Q: What does DFT-PBE give for the neutral Sc vacancy (V_{Sc}) in Li-Sc-Ag compound Li₂ScAg₂ (#12) (30-atom host supercell, chemical potentials taken from the elemental phases) (remark: doubtful: it includes the strain energy of another functional's geometry)?
A: The formation energy is 0.84 eV.

Task: estimate the RPBE result for Si₄Ge₃C (#215) (remark: doubtful: it includes the strain energy of another functional's geometry).
Answer: E_form 0.23 eV per atom

Q: What does DFT-PBEsol give for scheelite-type BaWO₄ (#88)?
A: The E_form is -2.70 eV per atom.
Experimentally, BaWO4 (I41/a) has a formation enthalpy of -2.942 eV/atom (298 K).

Task: estimate the DFT-PBEsol result for the vanadium tantalum oxide VTaO₄ (#109).
Answer: density of electronic states g(E) within roughly 0.4 eV on either side of the Fermi level 0.357 states/eV per atom, electron spin polarization in an energy window around EF 94.02 % and maximum site-projected spin moment 1.693 Bohr magnetons

Task: estimate the DFT (LDA) result for the (010) surface plane of marcasite-type FeP₂ (16.8 Å thin film) (remark: doubtful).
Answer: theoretical energy band gap 0.00 eV
Experiment gives bulk FeP2 (C18, Pnnm) a band gap of 0.4 eV.

Task: estimate the TPSS result for the (112̄0) surface plane of lithium bismuth oxide LiBiO₃ (#167) (10.9 Å thin film).
Answer: ionisation energy 7.38 eV

Q: What does DFT-PBEsol give for the (110) surface of VPdNi (Imm2) (4.3 Å film)?
A: The electron work function is 4.61 eV.

Q: What does DFT (r2SCAN) give for the Pt-Cu-Al compound PtCuAl₃ (#156) (with +2% equibiaxial strain applied parallel to (0001))?
A: The density of electronic states g(E) within roughly 0.4 eV on either side of the Fermi level is 0.210 states/eV per atom.

Q: What does PET-OMat-S (machine-learned potential) give for a neutral In-on-Al antisite (In_{Al}) (site 2 of 4) in In₂Al₄NAs₅ (#156) (36-atom host supercell, chemical potentials taken from the elemental phases)?
A: The formation energy is 0.66 eV.

Q: What does DFT (LDA) give for the Ti-Pt-Zn compound Ti₂PtZn (#99)?
A: The density of electronic states g(E) within roughly 0.2 eV on either side of the Fermi level is 0.642 states/eV per atom and the average band velocity magnitude at EF is 3.141 10⁵ m/s.

Q: What does HSE06@PBE give for a sheet of hafnium tin selenide HfSn₂Se₆ (#12) (1 monolayer)?
A: The ionisation energy is 6.30 eV.

Task: estimate the r2SCAN+rVV10 result for the neutral Rh vacancy (V_{Rh}) in Ir-Rh-Al compound IrRh₄Al₅ (#83) (30 atoms per supercell) (remark: doubtful).
Answer: density of electronic states g(E) within roughly 0.4 eV on either side of the Fermi level 0.236 states/eV per atom

Task: estimate the DFT-PBEsol result for Ta₂WMo₃C₃N₃ (#157).
Answer: E_form -0.50 eV per atom

Q: What does DFT-PBEsol give for a (100) film of BaSi (about 8 Å thick, with Y for the outermost Ba)?
A: The theoretical energy band gap is 0.00 eV.

Q: What does DFT (LDA) give for VCrP₂Se₈ (#5) (remark: doubtful: it includes the strain energy of another functional's geometry)?
A: The E_form is -0.19 eV per atom.

Q: What does RPBE+D3 give for ordered Bi₂S₁.₅Te₁.₅ (#8) (remark: doubtful: it includes the strain energy of another functional's geometry)?
A: The E_form is -0.30 eV per atom.